Calculated properties

formula  symmetry  method  result
rhombohedral SrIrGa2  R-3m, rhombohedral  DFT (r2SCAN)  mean Bader basin volume (Sr) 20.1 Å³; mean Bader basin volume (Ir) 29.9 Å³; mean Bader basin volume (Ga) 18.7 Å³
monoclinic Pb4SBr6  Cm, monoclinic  r²SCAN+rVV10  mean Bader basin volume (Pb) 25.4 Å³; mean Bader basin volume (S) 31.1 Å³; mean Bader basin volume (Br) 33.7 Å³
hexagonal Sc3Pd2Ga3  P-62m, hexagonal  DFT (r2SCAN)  mean Bader basin volume (Sc) 11.1 Å³; mean Bader basin volume (Pd) 22.8 Å³; mean Bader basin volume (Ga) 21.9 Å³
monoclinic C10H16ClNO  P21, monoclinic  r²SCAN+rVV10  mean Bader basin volume (C) 10.2 Å³; mean Bader basin volume (H) 5.8 Å³; mean Bader basin volume (O) 15.1 Å³; mean Bader basin volume (N) 10.2 Å³; mean Bader basin volume (Cl) 34.8 Å³
tetragonal Cu7Ag  P4/mmm, tetragonal  DFT (r2SCAN)  mean Bader basin volume (Cu) 11.7 Å³; mean Bader basin volume (Ag) 15.5 Å³
LaFe4Si  Cmmm  DFT (r2SCAN)  mean Bader basin volume (La) 20.0 Å³; mean Bader basin volume (Fe) 13.8 Å³; mean Bader basin volume (Si) 18.1 Å³
tetragonal Cs2TaAt6  I4/mmm, tetragonal  r²SCAN+rVV10  mean Bader basin volume (Cs) 40.3 Å³; mean Bader basin volume (Ta) 17.0 Å³; mean Bader basin volume (At) 51.7 Å³
monoclinic C8H5F  P21, monoclinic  r²SCAN+rVV10  mean Bader basin volume (C) 11.8 Å³; mean Bader basin volume (H) 6.4 Å³; mean Bader basin volume (F) 16.4 Å³
tetragonal Y2AgZnAs2O2  P-4m2, tetragonal  DFT (r2SCAN)  mean Bader basin volume (Y) 13.9 Å³; mean Bader basin volume (Ag) 18.7 Å³; mean Bader basin volume (Zn) 13.5 Å³; mean Bader basin volume (As) 27.7 Å³; mean Bader basin volume (O) 13.1 Å³
monoclinic Y3Zn2Ga4  C2/m, monoclinic  DFT (r2SCAN)  mean Bader basin volume (Y) 16.5 Å³; mean Bader basin volume (Zn) 19.5 Å³; mean Bader basin volume (Ga) 23.4 Å³
zinc-blende MnSe  F-43m  DFT (r2SCAN)  mean Bader basin volume (Mn) 15.3 Å³; mean Bader basin volume (Se) 34.6 Å³
Sr2MgPt2Al  Ibam  DFT (r2SCAN)  mean Bader basin volume (Sr) 21.3 Å³; mean Bader basin volume (Mg) 6.7 Å³; mean Bader basin volume (Pt) 43.3 Å³; mean Bader basin volume (Al) 8.4 Å³